Simulation summary

Formula & Case & Method & Remark & O 1s binding energy shift in the initial-state approximation, relative to the O mean in the pristine film [eV] & Initial-state ΔBE(O 1s) vs. the same atom without the defect [eV] \\
\hline
a-InGaZnO$_4$ & O atom (bonded to 1 In and 2 Ga; 2.62 Å from the defect) at interstitial H (charge +1; as a hydroxyl; nearest metals In at 2.4 Å, In at 2.6 Å, Ga at 2.9 Å, In at 3.0 Å and Ga at 3.1 Å) & r²SCAN & not checked against measurements; a learned potential made the glass; without the cell's charged background, about 0.2 eV higher per unit of positive charge; with the core hole its sign may differ & -0.09 & 0.23 \\